Calculated properties

Formula & Case & Theory & Remark & Energy of the crystal that it was cut from relative to the bulk monoclinic (P21/c) phase [meV per cation] \\
\hline
free-standing ZrO2 slab (parent phase: polar orthorhombic Pca21, orientation: (001), cation layers: 4) & c as the polar axis, unpassivated, surface polarity assigned as cleaved & r2SCAN+rVV10 & not checked against measurements & 34.8 \\
a free-standing (100) film of 2 cation layers cut from polar orthorhombic (Pca21) HfO2 & polar axis c, in-plane lattice relaxed, with areas as cut, bare & HSE06 on r2SCAN+rVV10 geometries & not checked against measurements & 72.4 \\
free-standing Hf0.5Zr0.5O2 slab (parent phase: polar orthorhombic Pca21, orientation: (001), cation layers: 4) & polarization along c, alternating Hf and Zr planes, 1×2 supercell, 1 O²⁻ moved from the negative to the positive surface per 53 Å² cell & PBEsol on r2SCAN+rVV10 geometries & not checked against measurements & 55.8 \\